Simulation summary

According to N12, Ba3SrZr2S4Te4 [Amm2] has a volume per atom of 30.1 A^3/atom.